Simulation summary

Calculations on Mg2LaAu4Zn (R-3m) with PET-OMAD-S (machine-learned potential) yield a polycrystalline shear modulus in the Voigt-Reuss-Hill approximation of 19.16 GPa, a VRH Young's modulus of 53.27 GPa, an elastic modulus C<sub>11</sub> of 125.5 GPa, an elastic modulus C<sub>12</sub> of 62.11 GPa, an elastic modulus C<sub>13</sub> of 64.16 GPa and an elastic modulus C<sub>33</sub> of 99.56 GPa. Calculations on Ta3NbAu8 (Immm) with PET-OMat-S (machine-learned potential) yield a polycrystalline shear modulus in the Voigt-Reuss-Hill approximation of 65.54 GPa, a VRH Young's modulus of 175.5 GPa, a highest phonon frequency at q = 0 for the cell used in the calculation of 182.4 1/cm, a mixing energy relative to NbAu<sub>2</sub> and TaAu<sub>2</sub> in the P6/mmm structure of 0.189 meV per atom, a Poisson's ratio ν<sub>H</sub> in the Hill approximation of 0.339 and a v<sub>L</sub> (polycrystal) of 3.917 km/s. Calculations on Hf<sub>3</sub>GaC (hafnium gallium carbide) (No. 63) with PET-OMat-S (machine-learned potential) yield a polycrystalline shear modulus in the Voigt-Reuss-Hill approximation of 92.14 GPa, a VRH Young's modulus of 228.4 GPa and a Poisson's ratio ν<sub>H</sub> in the Hill approximation of 0.239. Calculations on Sc<sub>3</sub>ZnN (scandium zinc nitride) (No. 74) with DFT (PBEsol) yield a polycrystalline shear modulus in the Voigt-Reuss-Hill approximation of 73.27 GPa, a VRH Young's modulus of 180.4 GPa and a Poisson's ratio ν<sub>H</sub> in the Hill approximation of 0.231.